[GGA-PBEsol] RuGa2 in Fddd, at 3 GPa (remark: doubtful: the gap is so narrow that the bands may be crossed or inverted): calculated Eg^dir = 1.010 eV
[r²SCAN] C3Ge2 in I-4m2: calculated Eg^dir = 1.163 eV